At the r²SCAN+rVV10 level, the reaction O-H* + SiH2Cl2 → O-SiH2Cl* + HCl (first ligand exchange) on hydroxylated anatase TiO2(001) (4.7 terminal OH nm⁻²) (1.28 nm² cell) (remark: other bonds change too; the saddle covers only part of the step) shows a zero-point energy correction to the transition-state energy relative to the separated reactants of 0.03 eV.
At the r²SCAN+rVV10 level, the reaction Hf-O + HBr → Hf-Br + H-O of one molecule with one Hf-O bond in amorphous HfSiO4 (at one 2.11 Å bond picked as typical, with the attacked Hf bonded to 6 O, and the leaving O to 1 Si and 2 Hf at angles of 92° and 135° to the bond) (remark: a learned potential made the glass; the attacked bond doesn't fully break) shows a ZPE correction to the barrier measured from the separated reactants (free gas and empty glass) of 0.05 eV.